First-principles data

formula, symmetry, functional, result
BaGaThN3, "P21/m, #11", r2SCAN meta-GGA, electron mass (along b) 0.27 m_e; electron mass (at 18° from [101]) 0.32 m_e; electron mass (at 17° from [10−1]) 0.67 m_e
Sr2ScUO6, "P21/c, #14", r2SCAN+U, electron mass (at 10° from the normal to the ab plane) 1.7 m_e; electron mass (along b) 2.0 m_e; electron mass (at 10° from a) 2.2 m_e
K4Zr5O12, P-3m1, r2SCAN meta-GGA, electron mass (in the ab plane) 1.7 m_e; electron mass (along c) 2.4 m_e
K3CdBr5, "I4/mcm, #140", r2SCAN+rVV10, electron mass (in the ab plane) 0.49 m_e; electron mass (along c) 0.44 m_e